Computed values

Compound & Symmetry & Theory & EPC constant λ at a p-type doping level of 0.05 holes/atom (r2SCAN) & Logarithmic average phonon frequency ω$_{log}$ at 0.05 holes per atom in r2SCAN [meV] & Anisotropic T$_c$ at a doping of 0.05 holes per atom (r2SCAN) [K] & r2SCAN-calculated critical temperature for superconductivity at a hole doping level of 0.05 per atom [K] \\
\hline
TbCu3S3 & R-3 & DFT (r2SCAN) & 0.15 & 13.9 & 0.0 & 0.0 \\